We ran LDA on Ga2Al2WCrTi4 in P2/m, no. 10 ((2,2) superlattice) (remark: doubtful: it includes the strain energy of another functional's geometry) and found that its ΔEf is -0.20 eV atom⁻¹.
When Cu4ScGd in Pmna, no. 53 ((2,2) superlattice) is calculated with PET-OMat-S (machine-learned potential), the ΔEf is -0.23 eV atom⁻¹.
When NiCo2Fe2Ir in P2_1, no. 4 ((2,2) superlattice) is calculated with PET-OMat-S (machine-learned potential), the ΔEf is 0.01 eV atom⁻¹.
When CoRuIrMgC in Pmmm, no. 47 ((3,3) superlattice) is calculated with PBEsol, the ΔEf is -0.03 eV atom⁻¹.
When CoCrTi2 in P4/mmm, no. 123 is calculated with r2SCAN (remark: doubtful: it includes the strain energy of another functional's geometry), the ΔEf is -0.10 eV atom⁻¹.
When Ti3Al in Pmmn is calculated with rMS-RPBEl (remark: doubtful: it includes the strain energy of another functional's geometry), the ΔEf is -0.26 eV atom⁻¹. Measurements on Ti3Al (P63/mmc) find a formation enthalpy of -101.2 kJ/mol (from fcc Al and alpha-Ti).
We ran r2SCAN on NiZr4 in I4/m, no. 87 and found that its ΔEf is -0.10 eV atom⁻¹.
When α-GaAgO2 is calculated with r2SCAN, the ΔEf is -1.42 eV atom⁻¹.
When beta-MoB2 in R-3m, no. 166 is calculated with r2SCAN, the ΔEf is -0.44 eV atom⁻¹. In experiments on MoB2 (hexagonal, P6/mmm), the formation enthalpy is -96.3 kJ/mol, or -0.333 eV/atom (298 K).
When RuPS in P2_1/c, no. 14 is calculated with HSE06, the ΔEf is -0.77 eV atom⁻¹.
When Ni2Mn2Pt in P4/n, no. 85 ((2,2) superlattice) is calculated with r2SCAN, the ΔEf is 0.19 eV atom⁻¹.
We ran r2SCAN on Ga2PSb in Cm and found that its ΔEf is -0.29 eV atom⁻¹.
When CrFeIr2 in Pmm2 is calculated with PBEsol, the ΔEf is -0.19 eV atom⁻¹.
When CrV4 in R-3m, no. 166 is calculated with SCAN (remark: doubtful: it includes the strain energy of another functional's geometry), the ΔEf is -0.04 eV atom⁻¹.
We ran MACE-MPA-0 (machine-learned potential) on LaCeCu2Si2 in P-3m1 (1 + 1 superlattice) and found that its ΔEf is -0.60 eV atom⁻¹.
We ran PBEsol on GaInRb2As2H2 in P3m1, no. 156 ((3,3) superlattice) and found that its ΔEf is -0.33 eV atom⁻¹.
When Ni5Cu5Ti2 in Pmma, no. 51 ((2,2) superlattice) is calculated with HSE06, the ΔEf is -0.11 eV atom⁻¹.
When NiTlCsSe2 in Imm2, no. 44 is calculated with r2SCAN+rVV10, the ΔEf is -0.66 eV atom⁻¹.
When Bi2AgPdBa in P4/nmm, no. 129 is calculated with PBEsol, the ΔEf is -0.57 eV atom⁻¹.
We ran r2SCAN+rVV10 on Pd2S in P6_3/mmc, no. 194 and found that its ΔEf is -0.23 eV atom⁻¹.
We ran HSE06 on BaSrCaIn2Sb4 in Cm (1 + 1 superlattice) (remark: doubtful: it includes the strain energy of another functional's geometry) and found that its ΔEf is -0.80 eV atom⁻¹.
We ran SevenNet-0 (machine-learned potential) on AgPtIr2Mo4 in Pmm2, no. 25 and found that its ΔEf is -0.17 eV atom⁻¹.
When Sc2CoNiZn2 in Pmma (1 + 1 superlattice) is calculated with MACE-MPA-0 (machine-learned potential), the ΔEf is -0.36 eV atom⁻¹.
When Ni3HgGa2 in P4/mmm is calculated with r2SCAN, the ΔEf is -0.20 eV atom⁻¹.
When RhW in Pmma, no. 51 is calculated with PBEsol, the ΔEf is -0.19 eV atom⁻¹.
We ran SevenNet-0 (machine-learned potential) on Hg5ZnSeSTe4 in P3m1 (1 + 1 superlattice) and found that its ΔEf is -0.23 eV atom⁻¹.
When Sn2Ti4CP in P-3m1, no. 164 ((1,1) superlattice) is calculated with OFR2 (remark: doubtful: it includes the strain energy of another functional's geometry), the ΔEf is -0.78 eV atom⁻¹.
We ran LDA on Hf4RuRh3 in Amm2 (remark: doubtful: it includes the strain energy of another functional's geometry) and found that its ΔEf is -0.85 eV atom⁻¹.
We ran LAK on SnCu3 in P6_3/mmc, no. 194 (remark: doubtful: it includes the strain energy of another functional's geometry) and found that its ΔEf is 0.08 eV atom⁻¹. In experiments on SnCu3 (orthorhombic Cu3Ti type, Pmmn), the formation enthalpy is -32.8 kJ/mol.
We ran MACE-MPA-0 (machine-learned potential) on Mo3Ta in P4/mmm, no. 123 and found that its ΔEf is -0.11 eV atom⁻¹.
When V2BiInO8 in I-4, no. 82 ((1,1) superlattice) is calculated with MS0 (remark: doubtful: it includes the strain energy of another functional's geometry), the ΔEf is -2.07 eV atom⁻¹.
When dreyerite (VBiO4) is calculated with optB88-vdW (remark: doubtful: it includes the strain energy of another functional's geometry), the ΔEf is -2.22 eV atom⁻¹.